First-principles data

Calculations on manganese selenogallate (MnGa2Se4) (I-4) (-1.2% (001) biaxial strain) with mBJ yield a magnetic moment of 0.71 μB/atom.
With vdW-DF-cx, we obtain for B7P4Sb3 (R3m) (remark: doubtful: it includes the strain energy of another functional's geometry) a ΔEf of 0.06 eV/atom.